DFT results

RPBE//rev-vdW-DF2 predicts that the reaction H2* → 2 H* on Si-terminated tetragonal MoSi2(112) precovered with 14.5 O per nm² (slab cell with a surface area of 1.24 nm²) (remark: not checked against measurements; the surface itself rearranges; the layer has a lower arrangement that the search missed; may include a further rebuilding of the surface) has a Δ_rE for separately adsorbed species of -0.96 eV. r2SCAN+rVV10 predicts that the reaction [C2F3O2]* + Ru(EtCp)2 → EtCp* + [C2F3O2]Ru(EtCp) (Ru(EtCp)2 = bis(ethylcyclopentadienyl)ruthenium) at a full inhibitor layer of CF3COOH (bound by CF3COOH + OH* → C2O2F3* + H2O; 3.4 per nm²) on a-SiO2 (4.1 OH/nm²) (in-plane cell area 1.45 nm²) (remark: not checked against measurements; one patch of a glass that a learned potential made; the slab has a lower form) has a final-state energy with products adsorbed, relative to reactants at infinite separation of 1.92 eV and a reaction energy from the separated reactants to the separated products of 2.53 eV.